{"formula": "m-phase HfO2 (P21/c) containing aluminum at 12.5% and niobium at 12.5% of all cations", "case": "fully relaxed, single Hf24Al4Nb4O64 SQS", "xc": "HSE06", "remark": "not checked against measurements", "theoretical band gap (counting any defect levels) [eV]": 4.6}
{"formula": "reaction Al(acac)(CH3)* → Al(CH3)* + acac* on Rh(111)", "case": "acac: acetylacetonate", "xc": "harmonic transition-state theory on rev-vdW-DF2", "remark": "this method missed its lab check on barriers", "log10 of the forward rate constant in s⁻¹ (200 °C)": 0.4, "log10 of the forward rate constant in s⁻¹ (300 °C)": 2.8, "log10 of the forward rate constant in s⁻¹ (400 °C)": 4.4, "log10 of the backward rate constant in s⁻¹ (300 °C, per site at unit coverages)": 10.5}
{"formula": "amorphous Al2O3 with 7.2 OH per nm²", "case": "tetrakis(dimethylamido)molybdenum adsorbed, 1.11 nm² cell", "xc": "ωB97M-V//r2SCAN+rVV10", "remark": "not checked against measurements; a lower, reacted state exists; a structure isn't fully relaxed; one patch of a glass that a learned potential made; the slab has a lower form", "molecular adsorption energy (negative if bound) [eV]": -1.65}
{"formula": "Br-atom loss on electron ionization of gaseous BClBr (products: BCl⁺ + Br + 2 e⁻)", "xc": "PBE0-D3(BJ)//ωB97X-D3(BJ)", "remark": "not checked against measurements", "thermochemical threshold energy at 0 K [eV]": 12.72}
{"formula": "SiH3(OH)-adsorbed α-cristobalite SiO2 (101) surface, 4.9 single silanol groups/nm²", "case": "intact molecule, surface coverage 0.61 nm^-2", "xc": "ωB97M-V//r2SCAN+rVV10", "remark": "the same calculation in r2SCAN+rVV10 missed its lab check", "adsorption energy (negative if bound) [eV]": -0.68}
{"formula": "unpassivated silicon (100) in the p(2×2) tilted-dimer structure", "case": "intact adsorbed SiMe3F, adsorbed at a surface density of 0.85 × 10¹⁴ per cm²", "xc": "r2SCAN on r2SCAN+rVV10 geometries", "remark": "at best metastable, as a reacted form is lower", "shift of the vacuum level by the adsorbate (relative to the adsorbate-free surface) [eV]": -1.13}
{"formula": "TeBr⁻ + Br dissociation channel of electron attachment to an isolated TeBr2 molecule", "xc": "PBE0-D3(BJ)//ωB97X-D3(BJ)", "remark": "not checked against measurements", "thermochemical threshold energy at 0 K [eV]": -0.18}
{"formula": "gallium zinc oxide (amorphous, 1 Ga per 5 Zn)", "case": "O atom (bonded to 1 Ga and 3 Zn at 1.87 to 2.06 Å) (the higher in coupling of 2 such), pristine structure from quench run 1", "xc": "r2SCAN with semicore states", "remark": "such values missed their lab check; a learned potential made the glass", "quadrupole coupling C_Q of ¹⁷O [MHz]": 2.19}
{"formula": "Mo(110) (clean surface)", "case": "pentakis(dimethylamido)tantalum adsorbed, 1.12 nm² supercell", "xc": "rev-vdW-DF2//r2SCAN+rVV10", "remark": "this method missed its lab check on desorption; the adsorbed molecule has a nearly broken bond", "molecular adsorption energy (negative if bound) [eV]": -2.11}
{"formula": "amorphous mixed oxide of indium, gallium and zinc in the atomic proportions 3:1:1", "case": "O atom (neighbours In at 2.08 Å (which has 5 O), In at 2.20 Å (5 O), In at 2.26 Å (6 O), Zn at 2.43 Å (5 O); 2.67 Å from the defect) at interstitial H (charge -1; as H on metal; nearest metals In at 1.8 Å, Zn at 1.9 Å, Ga at 2.7 Å, In at 2.9 Å and In at 3.3 Å)", "xc": "r2SCAN", "remark": "not checked against measurements; a learned potential made the glass; usually not the lowest form at this charge; without the cell's charged background, about 0.2 eV higher per unit of positive charge; with the core hole its sign may differ", "initial-state O 1s binding-energy shift (relative to its element's mean in the defect-free film) [eV]": -0.42, "initial-state O 1s binding-energy shift (relative to the same atom without the defect) [eV]": -0.39}
{"formula": "amorphous In-Ga-Zn oxide (In:Ga:Zn = 2:1:2)", "case": "In atom (neighbours O at 2.00, 2.05, 2.13 and 2.18 Å; nearest metal Zn at 3.15 Å; 2.49 Å from the defect) at an O vacancy (charge +1; the missing O was bonded to 1 In and 3 Zn; nearest metals Zn at 1.5 Å, Zn at 2.1 Å, In at 2.5 Å, Zn at 3.5 Å and Ga at 3.6 Å)", "xc": "r2SCAN", "remark": "a learned potential made the glass; it may ionize in a larger cell; this form is never the stable one in HSE06", "net s spin on the atom (in its PAW sphere) [electrons]": 0.012, "net p spin on the atom (in its PAW sphere) [electrons]": 0.012, "net d spin on the atom (in its PAW sphere) [electrons]": 0.006}
{"formula": "one O2 on free-standing 1L h-BN with a ring hexavacancy (6 edge atoms, one H each)", "case": "in the van der Waals well", "xc": "RPBE-D3(0) on r2SCAN+rVV10 geometries", "remark": "the molecule can also react with the sheet", "net spin moment [μB]": 2}